Computed values

zinc blende GaAs (space group F-43m), Ti on the Ga site (TiGa), charge +1, atom: As with 1 Ti at 2.47 Å and 3 Ga at 2.49 Å, 2.5 Å from the defect
functional: PBEsol ΔSCF on r2SCAN geometries
remark: such values missed their lab check; one k-point can split like atoms by about 0.3 eV
As 3d BE shift vs. pristine crystal: 0.09 eV